When Mn3Ni3P2Sb (P-6, #174) (+2.4% biaxial strain in (0001), no Poisson relaxation) is calculated with PBE, the near-Fermi-level density of states (DOS, window half-width ≈ 0.2 eV) is 0.848 states/eV per atom, the DOS spin polarization near E_F is -23.14 %, the largest single-site spin moment (m_max) is 2.679 Bohr magnetons, the ΔE vs. the undeformed cell is 14.69 meV/atom and the average in-plane normal stress (+ tensile, − compressive) is 6.833 GPa.
We ran PBEsol on C2Ge2Si3Sn (Amm2, #38) and found that its near-Fermi-level density of states (DOS, window half-width ≈ 0.2 eV) is 0.217 states/eV per atom.